## Zr-Ga-Al compound ZrGaAl2 (P4/mmm), substitutional Sc impurity at the Zr site (Sc_Zr), 1 out of 8
rSCAN results
remark: doubtful: it includes the strain energy of another functional's geometry
substitution energy: -0.1 eV

## As2In3Sb(110) (Cmc2_1), d_slab = 8.6 Å
r²SCAN results
electron affinity (EA): 3.8 eV

## ordered Cd0.5Zn0.5Se (I-42d), neutral antisite Cd on the Zn sublattice (Cd_Zn), supercell size: 32 atoms, reference: pure elements
r²SCAN+D4 results
defect formation enthalpy ΔHf: 0.3 eV

## NiAs-type BaO(10-10) (P6_3/mmc), d_slab = 9.7 Å
HISS results
ionization energy: 2.7 eV
measured: BaO (Fm-3m): ionisation energy 5 eV (photoemission threshold)

## BaSr2MgSi2O8 (P-3m1), Ga substituting for Si, 1 in 6
r²SCAN+D3(BJ) results
net spin magnetic moment per cell: 1 Bohr magnetons
highest spin moment of any atom: 0.287 Bohr magnetons

## YVSe4 (I41/a)
CAM-B3LYP results
calculated energy band gap: 3.5 eV

## FeSi (Pm-3m), Cu substituting for Si, 1 in 16
OFR2 results
mean density of states in a window of roughly ±0.4 eV centred on EF: 0.278 states/eV per atom

## C3Hf2N4Zr5 (Cm), neutral antisite C on the N sublattice (C_N) (site 3 of 4), 42-site supercell
r²SCAN+D3(BJ)+SOC results
mean density of states in a window of roughly ±0.4 eV centred on EF: 0.217 states/eV per atom

## RbLiH2Br2Cl2 (C2)
AM05 results
enthalpy of formation: -1.1 eV atom⁻¹

## double perovskite Ba2O6OsY, substitutional Hf impurity at the Y site (Hf_Y), 1 out of 4
r²SCAN results
remark: not the ground state
net spin magnetic moment per cell: 11 Bohr magnetons

## barium iridium silicide (BaIr4Si4) (I4/m), (001) face, d_slab = 8.2 Å
r²SCAN results
surface energy: 1.6 J m-2

## L12 MnPt3, substitutional Nb impurity at the Pt site (Nb_Pt), 1 out of 24
GGA-PBEsol results
remark: doubtful
net spin magnetic moment per cell: 32.59 Bohr magnetons